Simulation summary

HSE06 predicts that a Sb_Si substitution at a Si dangling bond backed by two C and one N, near the interface of nitridated SiO2 on 4H-SiC(11-20) (4H-SiC side, 0.7 Å from interface no. 2) (remark: one site in one model; shallow levels aren't counted) has a q (stable for all EF in the 4H-SiC gap) of 0.00 e.